Computed values

At the the RPA on formation and cohesion (on r2SCAN's orbitals) level, MgHfF6 in Fm-3m shows a RPA formation energy of -3.91 eV atom⁻¹ and a cohesive energy in the random-phase approximation of 5.41 eV atom⁻¹.